{"compound": "TaNb₂W₃", "space_group": "P4/mmm, tetragonal", "method": "DFT-PBEsol", "resistivity at 300 K [μΩ cm]": 5}
{"compound": "TaNi₆Ga", "space_group": "P6̄m2, hexagonal", "method": "DFT (r2SCAN)", "resistivity at 300 K [μΩ cm]": 34}
{"compound": "MgCuIn", "space_group": "F-43m", "method": "DFT-PBEsol", "resistivity at 300 K [μΩ cm]": 5}
{"compound": "TaVWSi₆", "space_group": "Fmm2, orthorhombic", "method": "DFT (r2SCAN)", "resistivity at 300 K [μΩ cm]": 14}
{"compound": "CaCu₂P₂", "space_group": "P3̄m1, trigonal", "method": "DFT (r2SCAN)", "resistivity at 300 K [μΩ cm]": 24}
{"compound": "AuSn2", "space_group": "Pnnm", "method": "DFT-PBEsol", "resistivity at 300 K [μΩ cm]": 16, "measured": "AuSn2 (Pbca): resistivity = 33.3 μΩ cm (298 K)"}
{"compound": "Sr2Pd", "space_group": "I4/mmm", "method": "DFT-PBEsol", "resistivity at 300 K [μΩ cm]": 20}
{"compound": "InZrPd₂", "space_group": "P4/mmm, tetragonal", "method": "DFT-PBEsol", "resistivity at 300 K [μΩ cm]": 68}
{"compound": "Ti₅Cu₃", "space_group": "P4/mmm, tetragonal", "method": "DFT-PBEsol", "resistivity at 300 K [μΩ cm]": 38}
{"compound": "W₂GeSi₃", "space_group": "P4mm, tetragonal", "method": "DFT-PBEsol", "resistivity at 300 K [μΩ cm]": 14}
{"compound": "ScHf₂N₂", "space_group": "Immm, orthorhombic", "system": "in the ScTi₂N₂ lattice", "method": "DFT-PBEsol", "resistivity at 300 K [μΩ cm]": 27}
{"compound": "V7Ge", "space_group": "Pm-3", "method": "DFT-PBEsol", "resistivity at 300 K [μΩ cm]": 96}